Computed values

At the rev-vdW-DF2 level, MoO₂I₂* → MoO₂I* + I* on the Mo/Si-terminated (110) surface of tetragonal MoSi₂ (remark: it probably has a faster way to split) shows a Mo-I separation at the saddle point for the dissociating bond of 3.88 Å, an imaginary frequency of the transition state (magnitude, rigid slab) of 17 cm-1, a Bader charge on the adsorbate in the transition state (net) of -1.43 e and a change in forward activation energy on including zero-point energy of 0.00 eV.